Computed values

trigonal ordered Mg0.5Zn0.5O [P3m1, no. 156] / DFT (r2SCAN) / static k value: 7
MgS2 [R-3m], started as R-3m / revPBE+D4 (remark: doubtful) / static k value: 9
2H-WSe2, (0001) in-plane biaxial strain of -1.5% / PBE+D3(BJ) / static k value: 13 [experiment: unstrained WSe2 (P63/mmc): static permittivity = 9 (along c)]
cubic CsCl [Pm-3m, no. 221], (110) in-plane biaxial strain of -4.5% / DFT-LDA / static k value: 7 [experiment: unstrained CsCl (Pm-3m): static permittivity = 7.2 (table mostly at 300 K)]